formula  space group  system  functional  result
rhombohedral In2BiS  R-3m  -  optB86b-vdW  density of states N(E) averaged over approximately E_F ± 0.2 eV 0.553 states/eV per atom; average band velocity magnitude at E_F 7.182 10⁵ m/s
tetragonal LaAgAl6  P4/mmm  -  PBEsol  density of states N(E) averaged over approximately E_F ± 0.2 eV 0.285 states/eV per atom
rhombohedral CrTiCN  R3m  at 7.5 GPa  r2SCAN  density of states N(E) averaged over approximately E_F ± 0.2 eV 0.375 states/eV per atom; average band velocity magnitude at E_F 3.772 10⁵ m/s; electron spin polarization in an energy window around E_F 51.10 %; largest atomic spin magnetic moment 2.277 Bohr magnetons
orthorhombic Ti3ZnAl2  Cmmm  -  LDA  density of states N(E) averaged over approximately E_F ± 0.2 eV 0.889 states/eV per atom
orthorhombic Sn2Pb3Si3  Cmm2  +1% biaxial strain in the (001) plane  r²SCAN+rVV10  density of states N(E) averaged over approximately E_F ± 0.2 eV 0.119 states/eV per atom
orthorhombic WMoIrAl  Pmmm  -  HISS  density of states N(E) averaged over approximately E_F ± 0.2 eV 0.247 states/eV per atom
orthorhombic MgCdInBi  Pmmm  -0.8% uniaxial strain along [001]  HSE06  density of states N(E) averaged over approximately E_F ± 0.2 eV 0.335 states/eV per atom; average band velocity magnitude at E_F 10.19 10⁵ m/s
rhombohedral In3Te4  R-3m  +1.5% uniaxial strain along [1-100], other dimensions held  LDA  density of states N(E) averaged over approximately E_F ± 0.2 eV 0.244 states/eV per atom; energy difference ΔE with respect to the unstrained lattice 1.638 meV per atom; longitudinal stress in uniaxial tension (+) or compression (−) 1.163 GPa
hexagonal TiNiGe  P-6m2  on the lattice of TiIrGe  r²SCAN+rVV10  density of states N(E) averaged over approximately E_F ± 0.2 eV 0.597 states/eV per atom; average band velocity magnitude at E_F 2.750 10⁵ m/s
monoclinic Sb3AlN3As  Pm  -  PBEsol  density of states N(E) averaged over approximately E_F ± 0.2 eV 0.253 states/eV per atom
monoclinic Nb3CN2  Cm  -  r2SCAN  density of states N(E) averaged over approximately E_F ± 0.2 eV 0.437 states/eV per atom; isotropically averaged Drude plasma energy 3.736 eV; (ρλ)_avg over directions 13.75 10⁻¹⁶ Ω m²
Sn3Ge2C  I-4m2  -  r2SCAN  density of states N(E) averaged over approximately E_F ± 0.2 eV 0.101 states/eV per atom